* InGaZnO4 (P2/m, monoclinic), complex of a Si dopant on a Ga site and a N dopant on an O site (SiGa–NO), Ga and Zn arranged in rows, 0 charge state, oxygen site bonded to 2 Ga at 1.90 Å and 2 Zn at 1.99–2.34 Å: DFT (r2SCAN) Bader charge on a single O atom at 3.2 Å from the defect centre -1.30 e, Bader charge on a single O atom at 3.3 Å from the defect centre -1.28 e, Bader charge on a single Zn atom at 3.4 Å from the defect centre 1.34 e, O Bader charge averaged over 2 atoms located 3.4 Å from the center of the defect -1.31 e, Bader charge on a single O atom at 3.6 Å from the defect centre -1.31 e, Bader charge on a single Ga atom at 4.0 Å from the defect centre 1.93 e
* adsorbed TiF4 + adsorbed H → adsorbed TiF3 + adsorbed HF on Si-terminated C54-TiSi2(111): rev-vdW-DF2 (remark: this method missed its lab check; the saddle is only one stage's, and another may be higher; DFT didn't follow the whole path) activation barrier with respect to the separately adsorbed reactants 1.47 eV
* zinc-blende BP (F-43m, cubic), interstitial Si atom (Si_i), neutral charge state: DFT-PBEsol (remark: from a small supercell, whose images affect the defect strongly) shortest Si–B interatomic distance 1.90 Å, k_stretch(Si–B) for the nearest B 15.4 eV/Å², shortest Si–P interatomic distance 2.09 Å, k_stretch(Si–P) for the nearest P 16.4 eV/Å², distance from Si to each of its 2nd to 3rd closest B neighbors 2.19 Å, Si–B stretching force constant for the 2nd to 3rd nearest B atoms 4.0 eV/Å²
* [In(C3H4N2)2(H2O)4]³⁺(aq), octahedral, singlet, ligand bound by 2 ring N, protonated at ring N ×2; ligand, in any protonation state: pyrazole: ωB97M-V/SMD//B3LYP-D4 with no outer waters HOMO level -10.232 eV, lowest unoccupied MO energy (orbital may be spatially diffuse) -0.003 eV, implicit-solvent free energy of solvation -1690.8 kJ/mol, μ (center-of-mass origin) 14.24 D
* a-Al2O3 slab with 7.2 surface OH per nm², reaction O-H* + MoCl5 → O-MoCl4* + HCl at a full inhibitor layer of bis(dimethylamino)dimethylsilane (bound by SiMe2(NMe2)2 + H* → SiC4H12N* + C2H7N; 1.8 per nm²), less one molecule per cell,, lateral cell area 1.11 nm², under 10 Pa of gas: transition-state theory on optB88-vdW//r2SCAN+rVV10 (remark: not checked against measurements; one patch of a glass that a learned potential made; the slab has a lower form; with estimated vibrations) Arrhenius activation energy for reaction from the adsorbed state (400 °C) 0.55 eV, log10 of the rate constant from the adsorbed state in s⁻¹ at 400 °C 9.1, log10(k_rev/s⁻¹) at 400 °C 8.5, log10 of the reaction probability per impingement at T = 400 °C 0.0
* hydroxylated monoclinic HfO2(-111) surface (2.3 terminal OH/nm², 2.3 bridging OH/nm²), surface O atom (bonded to H and 2 Hf; 0.3 Å below the adsorbate-free surface's top heavy atom) beside intact adsorbed NMe3, coverage 0.76 × 10¹⁴ cm⁻²: r2SCAN ΔSCF on r2SCAN+rVV10 geometries (remark: its lab check passed, but had no case like this) O 1s core-electron binding energy (CEBE) from the adsorbate-free substrate's vacuum level on a scale anchored to one measured line 536.37 eV, O 1s CLS relative to the substrate component 1.16 eV, O 1s CLS in the initial-state approximation, relative to the substrate peak 0.23 eV, relaxation contribution to the O 1s chemical shift with respect to the substrate peak 0.93 eV
* Cl/Ge(110), reaction P(SiH3)3(g) + Cl* → P(SiH3)2* + SiH3Cl(g) (exchange with a surface group; the two bonds swap partners) at a surface Ge atom, surface cell area 1.36 nm²: HSE06-D3(BJ)//r2SCAN+rVV10 (remark: not checked against measurements; includes the strain of a crowded layer) forward reaction barrier from the adsorbed state 2.25 eV, ΔE‡ measured from the infinitely separated reactants 1.78 eV, ΔE‡_rev (adsorbed products) 0.18 eV
* S substituting for Ni at the Σ7 (321)[-111] symmetric tilt grain boundary in CsCl-type NiAl, one solute atom per 0.92 nm²: DFT (r2SCAN) (remark: not checked against measurements) Δ(2γ_int) per solute atom in the Rice-Wang model, solute at its most stable site on either fracture surface (negative = embrittling) -2.36 eV, segregation-induced change in ideal work of fracture per unit area, solute at its most stable site on either fracture surface -0.41 J/m2, ΔE_seg,surf vs substitutional site in bulk NiAl, most stable site on either fracture surface, negative if bound -4.03 eV
* α-quartz SiO2(0001) with 9.7 geminal silanols per nm², C atom (in C3H9Si; bonded to 3 H and Si; one of 3 alike) of the adsorbed product of the step O-H* + SiMe3(NMe2) → O-SiMe3* + HNMe2, coverage 0.70 per nm²: r2SCAN on r2SCAN+rVV10 geometries (remark: the product may have lower forms) ground-state QTAIM charge of C -0.79 e, q_Bader(C) with the core hole (hole charge included) -1.41 e, ΔN_Bader of the adsorbate (core-hole state minus ground state, overestimates charge transfer) 0.07, initial-state C 1s CLS range over like atoms (max − min) 0.06 eV
* a free-standing (10-10) film of 6 cation layers cut from wurtzite (P63mc) AlN, 2×1 cell, with 2 H2O taken up on each face per 31 Å² cell: one-shot HSE06 on r2SCAN+rVV10 orbitals and geometries (remark: this method missed its lab check; sensitive to the arrangement of H; the k-mesh can miss a band edge) IP (bulk VBM, average of both sides) 7.63 eV
* a-In–Ga–Zn–O with cation ratio In:Ga:Zn = 1:1:4, O atom (bonded to 2 In and 2 Zn; 3.08 Å from the defect) at an O vacancy holding one H (charge -1; as H on metal; the missing O was bonded to 1 In and 3 Zn; nearest metals Zn at 1.6 Å, Zn at 1.8 Å, In at 2.0 Å, Zn at 2.1 Å and Zn at 3.5 Å): HSE06 on r2SCAN geometries (remark: such values missed their lab check; a learned potential made the glass; it may ionize in a larger cell; metals trap two of the electrons, and in HSE06 such forms are almost never as stable as charge +1) ¹⁷O QCC (C_Q) -2.03 MHz
* gaseous AsH(NHMe)2⁺, doublet, cation of: bis(methylamino)arsine: ωB97X-D3(BJ) Hirshfeld charge on As 0.48 e, Hirshfeld charge of the lone H atom attached to the central As atom 0.04 e, least positive Hirshfeld charge on one methylamido ligand 0.12 e, most positive Hirshfeld charge on one methylamido ligand 0.35 e, As Hirshfeld spin population 0.27, Hirshfeld ρs of the terminal H at the central As 0.05